First-principles data

Crystal; System; Functional; Remark; Apparent activation energy relative to the separated reactants [eV]; Surface reaction barrier starting from the adsorbed state [eV]
amorphous SiO2 surface bearing 4.1 OH groups per nm²; "reaction [C2H3O2]* + AlMe3 → Me* + [C2H3O2]AlMe2 (AlMe3 = trimethylaluminium) at a full inhibitor layer of acetic acid (bound by AcOH + OH* → C2H3O2* + H2O; 3.4 per nm²), 1.45 nm² supercell"; ωB97M-V//r2SCAN+rVV10; "not checked against measurements; from a constrained structure, not a true saddle; one patch of a glass that a learned potential made; the slab has a lower form"; -0.09; 1.15